Computed values

FrAuSe [Cmcm] by r²SCAN → total (electronic + ionic) dielectric constant 7.4
CsRbKNaS2 [Pmm2] by r²SCAN+D3(BJ) → total (electronic + ionic) dielectric constant 9.5